{"compound": "Ag₄Si₂TeSe₅", "space_group": "Cm", "method": "DFT (PBEsol)", "E_form [eV per atom]": -0.17}
{"compound": "AuC₆F₅", "space_group": "Cmcm", "method": "rSCAN", "remark": "doubtful: it includes the strain energy of another functional's geometry", "E_form [eV per atom]": -0.72}